Computed values

compound, system, method, remark, result
gaseous MgCl, name: magnesium monochloride, ωB97M-V//ωB97X-D3(BJ), not checked against measurements, vertical ionization energy 7.69 eV; adiabatic ionization energy 7.63 eV; vertical electron affinity 1.49 eV; adiabatic electron affinity 1.62 eV; anion vertical detachment energy 1.71 eV
gaseous TiOF, name: fluorooxotitanium, B2GP-PLYP-D3(BJ)//ωB97X-D3(BJ), not checked against measurements, vertical ionization energy 8.12 eV; adiabatic ionization energy 7.60 eV; vertical electron affinity 1.24 eV
gaseous MoCl2(CO), name: carbonyldichloromolybdenum, CCSD(T)//ωB97X-D3(BJ), not checked against measurements; a ground state's spin is unsure, vertical ionization energy 8.64 eV; adiabatic ionization energy 8.17 eV; vertical electron affinity 2.22 eV; adiabatic electron affinity 2.56 eV
gaseous HfF3(NH2), name: amidotrifluorohafnium, PBE0-D3(BJ)//ωB97X-D3(BJ), not checked against measurements, vertical ionization energy 10.49 eV; adiabatic ionization energy 9.87 eV; adiabatic electron affinity 0.06 eV; anion vertical detachment energy 1.71 eV
gaseous Ta(OEt)2, name: diethoxotantalum, r²SCAN-D4//ωB97X-D3(BJ), not checked against measurements; a ground state's spin is unsure, vertical ionization energy 6.54 eV; adiabatic ionization energy 6.34 eV; vertical electron affinity 0.13 eV; adiabatic electron affinity 0.20 eV; anion vertical detachment energy 0.28 eV
gaseous SnBr4, name: tin tetrabromide, PBE0-D3(BJ)//ωB97X-D3(BJ), not checked against measurements, vertical ionization energy 10.46 eV; adiabatic ionization energy 10.09 eV; vertical electron affinity 1.70 eV; adiabatic electron affinity 2.65 eV; anion vertical detachment energy 3.47 eV
gaseous In(allyl)Me2, name: (allyl)dimethylindium, CCSD(T)//ωB97X-D3(BJ), not checked against measurements, vertical ionization energy 8.10 eV; adiabatic ionization energy 7.15 eV; adiabatic electron affinity (the anion is rearranged) 0.51 eV; anion vertical detachment energy (the anion is rearranged) 1.16 eV
gaseous NEtMe, name: ethylmethylaminyl radical, PBE0-D3(BJ)//ωB97X-D3(BJ), not checked against measurements, vertical ionization energy 9.25 eV; adiabatic ionization energy (the cation is rearranged) 5.28 eV; vertical electron affinity 0.27 eV; anion vertical detachment energy 0.54 eV